Calculated properties

Task: estimate the r²SCAN+U result for RaMn2O4 (P21/m).
Answer: spacing between the uppermost valence band and the next one of like spin 0.28 eV

Q: What does r²SCAN give for InO₈PuSc₂ (No. 65)?
A: The spacing between the uppermost valence band and the next one of like spin is 0.02 eV.

Q: What does r²SCAN+rVV10 give for K₂NpRbS₄ (No. 10)?
A: The spacing between the uppermost valence band and the next one of like spin is 0.23 eV.

Task: estimate the r²SCAN+rVV10 result for C12H8CoN10 (C2/m).
Answer: spacing between the uppermost valence band and the next one of like spin 0.47 eV and energy offset to the valence-band maximum of the other spin channel 0.31 eV

Q: What does r²SCAN give for F₈Na₆Pd (No. 225)?
A: The spacing between the uppermost valence band and the next one of like spin is 0.00 eV.

Task: estimate the r²SCAN result for Sr2CuO2F2 (I4/mmm).
Answer: spacing between the uppermost valence band and the next one of like spin 1.24 eV

Task: estimate the r²SCAN+U result for double perovskite FeMn₂O₆Re.
Answer: spacing between the uppermost valence band and the next one of like spin 0.41 eV

Task: estimate the r²SCAN+U result for BaO₁₈V₁₃ (No. 1).
Answer: spacing between the uppermost valence band and the next one of like spin 0.01 eV

Task: estimate the r²SCAN+U result for TlNiPdF5 (Imma).
Answer: spacing between the uppermost valence band and the next one of like spin 1.10 eV

Q: What does r²SCAN+U give for CeO₉Rb₃U₂ (No. 156)?
A: The spacing between the uppermost valence band and the next one of like spin is 0.99 eV and the energy offset to the valence-band maximum of the other spin channel is 0.95 eV.

Q: What does r²SCAN+U give for Li4FeAsO6 (C2)?
A: The spacing between the uppermost valence band and the next one of like spin is 0.04 eV.

Q: What does r²SCAN+rVV10 give for AgCl₆Rb₄ (No. 128)?
A: The spacing between the uppermost valence band and the next one of like spin is 0.13 eV.

Q: What does r²SCAN give for AlNpO₃ (No. 167)?
A: The spacing between the uppermost valence band and the next one of like spin is 0.01 eV.

Q: What does r²SCAN+U+rVV10 give for AsCl₆MnRb (No. 149)?
A: The spacing between the uppermost valence band and the next one of like spin is 0.02 eV.

Q: What does r²SCAN+rVV10 give for B₂CuF₈ (No. 12)?
A: The spacing between the uppermost valence band and the next one of like spin is 0.68 eV and the energy offset to the valence-band maximum of the other spin channel is 0.81 eV.

Task: estimate the r²SCAN+rVV10 result for Te₆Tl₂UY₂ (No. 12).
Answer: spacing between the uppermost valence band and the next one of like spin 0.05 eV

Task: estimate the r²SCAN result for Ag₂NpS₅Sr₂ (No. 12).
Answer: spacing between the uppermost valence band and the next one of like spin 0.10 eV

Task: estimate the r²SCAN+U result for F₁₂K₄Mg₃V (No. 229).
Answer: spacing between the uppermost valence band and the next one of like spin 0.00 eV

Q: What does r²SCAN+U+rVV10 give for Cl₉K₃Mo₂ (No. 176)?
A: The spacing between the uppermost valence band and the next one of like spin is 0.00 eV.

Task: estimate the r²SCAN+U+rVV10 result for Cl₃FRb₂V (No. 71).
Answer: spacing between the uppermost valence band and the next one of like spin 0.00 eV

Q: What does r²SCAN give for F₅IrRb (No. 15)?
A: The spacing between the uppermost valence band and the next one of like spin is 0.00 eV.

Task: estimate the r²SCAN result for GdHfF7 (P21).
Answer: spacing between the uppermost valence band and the next one of like spin 0.03 eV

Task: estimate the r²SCAN+U result for AtMgNaNiO₆ (No. 149).
Answer: spacing between the uppermost valence band and the next one of like spin 0.00 eV

Task: estimate the r²SCAN+rVV10 result for Bi₂Na₃NpSe₆ (No. 12).
Answer: spacing between the uppermost valence band and the next one of like spin 0.11 eV